DFT results

According to TASK, Al on In's site with added H near the interface of amorphous HfO2 on amorphous In3GaZn2O8 (3.3 Å into the amorphous In3GaZn2O8 from interface 1) (remark: one site in one model; one charge is only metastable; the glass itself may hold the carrier; includes a wider rearrangement of the stack; its depth differs with its charge; the same calculation in HSE06 missed its lab check) has a +3/+1 CTL referenced to the VBM of amorphous In₃GaZn₂O₈ of -0.53 eV.

At the TASK level, Al substituting for In, with H added, near the a-Al₂O₃/a-In₃GaZn₂O₈ interface (0.1 Å into the amorphous Al2O3 from interface 1) (remark: one site in one model; one charge is only metastable; the glass itself may hold the carrier; includes a wider rearrangement of the stack; the same calculation in HSE06 missed its lab check) shows a +1/-1 CTL referenced to the VBM of amorphous In₃GaZn₂O₈ of 2.51 eV.